DFT results

Formula	Case	Functional	Mean Sc–F bond distance [Å]	Mean Sc–O(water) bond distance [Å]	H-bond count with outer waters (solute as donor)	Number of hydrogen bonds accepted from outer-sphere water molecules
[ScF3(H2O)3] in water	octahedral structure, 2S + 1 = 1	B3LYP-D4/C-PCM with 12 explicit outer waters	1.966	2.228	6	5